Calculated properties

| Compound | Symmetry | Case | Method | Remark | Result |
|---|---|---|---|---|---|
| Ce-alloyed polar Pca2₁ ZrO2 with Ce on 3.12% of cation sites | - | 0 GPa, Zr31CeO64 quasirandom supercell, single configuration | DFT (LDA) | not checked against measurements | K_VRH 224 GPa; VRH shear modulus 108 GPa |
| amorphous InGaZnO4 | - | O atom (bonded to 2 In and 2 Zn; to 1 In and 2 Zn without the defect; 2.72 Å from the defect) at interstitial H (charge -1; as a hydroxyl; nearest metals Zn at 2.1 Å, Ga at 2.4 Å, In at 2.5 Å, Zn at 2.6 Å and Zn at 2.7 Å) | HSE06 on r2SCAN geometries | such values missed their lab check; a learned potential made the glass; metals trap two of the electrons, and in HSE06 such forms are almost never as stable as charge +1; includes a lasting rearrangement of the glass | nuclear quadrupole coupling constant C_Q of ¹⁷O 2.84 MHz |
| tetragonal (P4mm) KNbO3(001) sandwiched between NbO2-terminated SrNbO3(001) electrodes under short-circuit conditions | - | 17 cation planes thick, ending in KO, cubic perovskite SrNbO3 strained to fit the film, abrupt single-domain model, polarity named as it started, planes counted from the interface that the polarization points away from | r2SCAN+rVV10 | not checked against measurements; the film lost most of its polarization as it relaxed | average Bader charge of the cations in cation plane 13 0.83 e; average Bader charge of the cations in cation plane 14 2.82 e; average Bader charge of the cations in cation plane 15 0.83 e; average Bader charge of the cations in cation plane 16 2.80 e; average Bader charge of the cations in cation plane 17 0.83 e |
| clean Ir(111) | - | C atom (in C6H14NSi; bonded to 3 H and C; one of 4 alike) of reacted SiH3(NiPr2) (split into C6H14NSi (on Ir) and 3 × H (on Ir)), surface concentration Γ = 0.98 nm⁻² | PBEsol ΔSCF on r2SCAN+rVV10 geometries | not checked against measurements; other products may be lower; the hole is probably overscreened in this small cell; a charge-transfer final state, so the main line may lie higher | ΔBE(C 1s) vs. C bonded to 3 H and C in SiH3(NiPr2)(g) after adding Φ of the adsorbate-free surface 0.06 eV |
| amorphous Si46N32C26H28 (SiCN:H, [H] = 21 at.%) | - | one He atom | r2SCAN on r2SCAN+rVV10 geometries | not checked against measurements; the glass is a bond-switching model | median lowest-site insertion energy E_ins (5 cells, free-gas reference, negative = bound) 0.02 eV |
| monoclinic Ga2O3 | - | S_O defect, O_3c site (2 oct. Ga nearest neighbors), charge-neutral, defect conc. 1E20/cm³ | r2SCAN + T-matrix and Boltzmann transport | this method missed its lab check | average phonon-defect relaxation rate 1/τ at 1.5 THz, force-constant change only 0.36 ns⁻¹; average phonon-defect relaxation rate 1/τ at 2 THz, force-constant change only 1.7 ns⁻¹; average phonon-defect relaxation rate 1/τ at 3 THz, force-constant change only 11 ns⁻¹; average phonon-defect relaxation rate 1/τ at 4 THz, force-constant change only 44 ns⁻¹; average phonon-defect relaxation rate 1/τ at 6 THz, force-constant change only 48 ns⁻¹ |
| F on O's site in amorphous In-Ga-Zn oxide (In:Ga:Zn = 4:1:1) | - | at an O site originally bonded to Zn at 1.96 Å, In at 2.09 Å, In at 2.14 Å, In at 2.20 Å | DFT (r2SCAN) | a learned potential made the glass; not checked against measurements; one site in one model | ΔE_rxn of O vacancy filling (½F2 reference, charge 0 → +1, EF = EC, negative when favored) -5.08 eV; ΔE_rxn of O vacancy filling (½F2 reference, charge +2 → +1, EF = EC, negative when favored) -4.29 eV |
| α-cristobalite SiO2(101) with 4.9 single silanols per nm² | - | reaction O-Zr(C5H5)(NMe2)2* + NH2 → O-Zr(C5H5)(NMe2)(NMeCH2)* + NH3 (hydrogen abstraction by a radical; following O-H* + ZrCp(NMe2)3 → O-Zr(C5H5)(NMe2)2* + HNMe2; the grafted Zr is bonded to one O of the surface), 1.63 nm² cell | RPBE//r2SCAN+rVV10 | not checked against measurements | final-state energy with the by-product desorbed, referenced to the isolated reactants -0.93 eV; overall reaction energy at the most favourable site found (isolated reactants → isolated products) -1.00 eV; reaction energy ΔEr before product desorption, referenced to the separated reactants -1.21 eV; energy change on desorption of the product molecule (adsorbed → gas) 0.28 eV |
| ZrO2 (polar orthorhombic, Pca2_1) co-doped with La on 6.25% and Ge on 3.12% of cation sites, with charge-compensating vacancies on 1.56% of the O sublattice | - | 0 GPa, Zr29La2GeO63 quasirandom supercell, single configuration | DFT-PBEsol | not checked against measurements | calculated electronic band gap (counting any defect levels) 3.69 eV |
| (110) surface of germanium with every outermost atom terminated by a single hydrogen atom | - | etch step (*Ge)(*GeH)2GeH + HF(g) → (*Ge)(*GeH)2GeF + H2(g) (HF replacing H), cell area 1.36 nm² | r2SCAN+rVV10 | - | zero-point contribution to the activation barrier measured from the adsorbed reactant -0.07 eV; ZPE(TS) − ZPE(separated reactants) -0.05 eV; ZPE correction to the reactant adsorption energy 0.02 eV; zero-point energy correction to the reaction energy from separated reactants to separated products -0.12 eV |
| Al3Hf | I4/mmm | chlorine displaced off-center from the hafnium lattice site, D0₂₂ phase | PBEsol + defect scattering theory | not checked against measurements | average residual resistivity per at.% over crystal directions, dilute limit 42.8 μΩ cm per at.% |
| HCO adsorbed on the Mo/N-terminated (001) surface of β-Mo2N | - | - | RPBE//rev-vdW-DF2 | the same calculation in rev-vdW-DF2 missed its lab check | formation energy E_f with respect to gaseous CH4, H2O and H2 1.28 eV |
| Li adatom on a free-standing 1T-SnS2 monolayer with a nearest-neighbour S divacancy across the layer, one vacancy in the top and one in the bottom face | - | - | rev-vdW-DF2 on r2SCAN+rVV10 geometries | the same calculation in r2SCAN+rVV10 missed its lab check | depth of the deepest binding site below the free-atom energy (positive if bound) 2.80 eV; transition-state energy for penetration relative to the free atom -1.46 eV; ΔE at the most stable site, relative to an adatom on the defect-free sheet 0.01 eV; energy of the penetration transition state referenced to the adatom on the pristine sheet 1.36 eV |
| Zn at the Σ5 (001) twist grain boundary in bcc Mo | - | one solute atom per 0.99 nm² | RPBE | only its sign in r2SCAN was checked against measurements | free-surface minus interface segregation energy per solute atom (Rice-Wang, negative = embrittling), with the solute at its as-cleaved surface site -1.08 eV |
| amorphous Ga-Zn oxide (Ga:Zn = 2:1) | - | O atom (bonded to 3 Ga at 1.83 to 1.90 Å), defect-free, quenched sample 1 | DFT (r2SCAN) | such values missed their lab check; a learned potential made the glass | nuclear quadrupole coupling constant C_Q of ¹⁷O 6.11 MHz; asymmetry parameter η of the electric field gradient tensor 0.14 |
| Hf0.5Zr0.5O2 (polar orthorhombic Pca2₁) doped with Ba on 3.12% of the cation sublattice and charge-balanced by vacancies on 1.56% of O sites | - | film orientation (111), +3% biaxial strain, Zr16Hf15BaO63 simulation cell, one quasi-random structure | r2SCAN+rVV10 | - | ECN(O) 3.2; average first-shell bond length of O 2.145 Å |
| a-In-Ga-Zn-O (In:Ga:Zn = 2:3:1) containing an H_i defect | - | average for O sites with 1 In, 1 Ga and 2 Zn nearest neighbors | DFT (r2SCAN) | a learned potential made the glass; not checked against measurements | ΔE relative to the O-site average, q = +1 0.07 eV |
| gas-phase dissociative electron attachment e⁻ + C6H5F → Ph + F⁻ | - | parent molecule: fluorobenzene | B2GP-PLYP-D3(BJ)//ωB97X-D3(BJ) | not checked against measurements | thermochemical threshold at 0 K 2.05 eV |
| interstitial H in amorphous In-Ga-Zn oxide (In:Ga:Zn = 3:1:1) | - | 168-atom sample no. 8, Fermi level at the conduction band minimum, against ½H2 | HSE06 (relaxed in HSE06) | a learned potential made the glass; the activation energy is too high, to judge by measurements | ΔEf(min) + ΔEm(long-range) for charge state +1 0.05 eV |
| F⁺ fragment ion production via e⁻ + RuH2F2 → RuH2F + F⁺ + 2e⁻ in the gas phase | - | - | CCSD(T)//ωB97X-D3(BJ) | not checked against measurements; a species has a lower, rearranged form | thermochemical threshold at 0 K 22.24 eV |
| krypton–silver neutral-atom pair in isolation | - | lowest state found, classical two-body scattering using the repulsive portion of V(R), COM collision energy | scalar-relativistic MP2 | not checked against measurements; less sure, as one determinant describes the pair poorly | transport cross-section σtr at E = 1000 eV 1.72 Å²; transport cross-section σtr at E = 3000 eV 0.894 Å² |
| surface-hydroxylated (0001) α-Al2O3 (areal density of bridging OH = 15.3 nm⁻²) | - | Br atom (bonded to 3 F, and to O of the surface) of intact adsorbed BrF3, surface concentration Γ = 0.73 nm⁻² | r2SCAN on r2SCAN+rVV10 geometries | less sure, as electrons probably drifted into a level that the hole pulls down | Bader charge on Br in the core-hole state, including the charge of the hole 1.46 e; core-hole-induced increase in the adsorbate's Bader electron count (overestimates CT) 0.53 |
| [Au(C3H3O4)(OH)]⁻(aq) | - | linear, singlet, ligand bound by 1 carboxyl O, protonated at carboxyl O; ligand, in any protonation state: malonate | ωB97M-V/SMD//B3LYP-D4 with no outer waters | - | highest occupied molecular orbital (HOMO) energy -9.266 eV; lowest unoccupied molecular orbital (LUMO) energy (state may be diffuse) 0.958 eV; continuum solvation free energy ΔG_solv -226.7 kJ mol⁻¹; molecular dipole moment referenced to the center of mass 5.68 D |
| Si | - | nearest-neighbor C_Si–V_Si pair, charge -1, spin 1/2, about Cs symmetry, nucleus: Si with 4 Si at 2.36 Å, 3.8 Å from the atom with the most spin | DD-PBE0 on HSE06 geometries | the isotropic part lacks core polarization | isotropic part of the ²⁹Si hyperfine tensor -24.3 MHz; A_dip(²⁹Si) (A∥ = A_iso + 2A_dip) -4.70 MHz |
| gas-phase dissociative ionization e⁻ + Hf(EtCp) → Hf⁺ + EtCp + 2 e⁻ | - | - | ωB97M-V//ωB97X-D3(BJ) | not checked against measurements; spin-contaminated; an atom's spin-orbit lowering may be too small | thermochemical threshold at 0 K 10.61 eV |
| Al-doped InGaZnO4 (R3m, 25% of In sites substituted, 3.1×10²¹ cm⁻³) | - | crystalline, separate Ga and Zn layers, periodic dopants (q = 0), undoped r2SCAN cell, w/o SOC | TASK on r2SCAN geometries | not checked against measurements | number of itinerant carriers in the host bands per dopant 0.00 |
| wurtzite AlN co-doped with B (8.33% of cation sites) and Gd (8.33% of cation sites) | - | zero pressure, one Al40B4Gd4N48 SQS, single-domain state | DFT-PBEsol | the same calculation in r2SCAN+rVV10 missed its lab check | piezoelectric strain constant d33 8.5 pm/V; piezoelectric strain constant d31 -3.4 pm/V; piezoelectric strain constant d15 -3.7 pm/V; d33,f (clamped film, along c) 5.89 pm/V |
| amorphous In-Ga-Zn-O (In:Ga:Zn = 1:1:4) | - | O atom (of a hydroxyl; neighbours Ga at 1.99 Å (which has 5 O), Zn at 2.01 Å (4 O), Zn at 2.18 Å (5 O); H at 0.979 Å; 0.98 Å from the defect) at interstitial H (charge +1; as a hydroxyl; nearest metals Zn at 2.4 Å, Ga at 2.5 Å, Zn at 2.7 Å, Zn at 2.7 Å and Zn at 2.7 Å), broadening = 1 eV, energy calibrated to expt. ZnO peak | r2SCAN with a full core hole | such values missed their lab check; a learned potential made the glass; includes a lasting rearrangement of the glass | X-ray absorption onset E_onset at the O K edge (0.25 Mb criterion) 533.72 eV; center of mass of the O K-edge XAS spectrum between 528 and 548 eV 539.84 eV; O K-edge NEXAFS peak position (1st of 2) 536.0 eV; O K-edge absorption peak energy (2nd of 2 peaks) 539.3 eV |
| gas-phase ion-pair formation e⁻ + Ir(hfac)(C2H4)2 → Ir(hfac)(C2H4)⁻ + C2H4⁺ + e⁻ | - | hfac: hexafluoroacetylacetonato | ωB97M-V//ωB97X-D3(BJ) | not checked against measurements | thermochemical threshold at 0 K 10.62 eV |
| an isolated pair of neutral Ca and Os atoms | - | lowest electronic state found, the interaction energy over the bare nuclei's repulsion | scalar-relativistic r2SCAN | not checked against measurements | screening function at r = 0.3 Å 0.119; screening function at r = 0.35 Å 0.0926; screening function at r = 0.4 Å 0.0727; screening function at r = 0.45 Å 0.0574; screening function at r = 0.5 Å 0.0459; screening function at r = 0.6 Å 0.0304 |
| amorphous In-Ga-Zn-O (In:Ga:Zn = 10:1:1) | - | In atom (neighbours O at 2.11, 2.13, 2.14, 2.19 and 2.27 Å; nearest metal In at 3.12 Å; 5.43 Å from the defect) at an O vacancy holding one H (charge 0; as H on metal; the missing O was bonded to 4 In; nearest metals In at 1.9 Å, In at 2.3 Å, Zn at 2.6 Å, In at 2.8 Å and In at 2.9 Å) | LAK on r2SCAN geometries | not checked against measurements; a learned potential made the glass; it may ionize in a larger cell; the isotropic part lacks core polarization; this form is never the stable one in HSE06 | isotropic hyperfine constant A_iso of ¹¹⁵In 57.5 MHz; principal ¹¹⁵In hyperfine coupling constant of least magnitude 56.8 MHz; ¹¹⁵In hyperfine coupling tensor principal component (intermediate in magnitude) 57.8 MHz; principal value of A(¹¹⁵In) with the largest magnitude 57.9 MHz |
| the reaction Al(CH3CH(CH2)CH3)2F* → Al(CH3CH(CH2)CH3)2* + F* on Al/Ni-terminated NiAl(110) | - | - | harmonic transition-state theory on r2SCAN+rVV10//rev-vdW-DF2 | the same calculation in rev-vdW-DF2 missed its lab check on barriers; no saddle was found on the path | log10 kf(200 °C) in s⁻¹ 6.6; log10 kf(300 °C) in s⁻¹ 8.1; log10 kf(400 °C) in s⁻¹ 9.1; log10 of the probability of reaction per surface impingement from the gas at 300 °C 0.0 |